Calculated properties

ZnV2O4 (I41/a), neutral V vacancy | r²SCAN+U | change of the net moment by a vacancy 1 μB
Co2 Nb1 Te2 (Pnma) | r²SCAN+rVV10 | exfoliation energy 23.47 meV/Å²
Ba4Nb2O9 (P63/m), neutral O vacancy, O-rich | r2SCAN | formation energy 5.72 eV
6H-perovskite Ba3MgSb2O9 | HSE06 | calculated band gap 4.79 eV
Cu5 Pt5 Sr2 (Cmmm) | r2SCAN | density 11.81 g/cm³ | energy above competing phases 108 meV/atom | cohesive energy 4.72 eV/atom | states at Fermi level 0.47 per eV per atom
HoFeO3 perovskite | r²SCAN+rVV10 (remark: 4f moments left out) | largest atomic moment 3.80 μB | magnetisation 0.00 T | lead of parallel spins over the best other order -286 meV per magnetic atom; vs observed: ordered moment 7.25 μB (for Ho, 1.25 K), saturation magnetisation 0.0091 T (orthoferrite, weak net moment)
S5 Sb1 Te1 (P1) | HSE06 | calculated least direct gap 2.16 eV | calculated band gap with spin-orbit coupling 1.93 eV
Y5Hf3N8 (R-3m) | r2SCAN | net magnetic moment 0.00 μB/atom
Mg8 Pr1 Zn4 (I4/mmm), (100) surface plane | r2SCAN (remark: on the PrMg4 side of (100), next to Pr) | barrier to splitting adsorbed H2 in r2SCAN 0.38 eV | barrier to splitting gaseous H2 in r2SCAN 0.137 eV | transition-state energy for splitting H2 in r2SCAN 0.14 eV
γ-Y2Si2O7 (P21/c) | r2SCAN | formation energy -3.50 eV/atom
Li2 Mg1 Se4 Si1 (Pmn21) | r2SCAN | shear modulus 16 GPa | Young's modulus 41 GPa
As1 Bi1 Co1 O5 (P-1) | HSE06 | calculated least direct gap 3.99 eV
monazite-type SrSeO4 | r2SCAN | depth of the self-trapped hole's level 2.71 eV | hole self-trapping energy 1.008 eV
Ge1 S4 Sc2 (Pnma) | r2SCAN | density 3.25 g/cm³ | energy above competing phases 78 meV/atom | cohesive energy 4.97 eV/atom
Na15 Sn4 (I-43d), (110) surface plane | RPBE | adsorption energy of whole H2O in RPBE -0.58 eV
Al7 In24 N32 Sb1 (P1) | r²SCANh | formation energy -0.35 eV/atom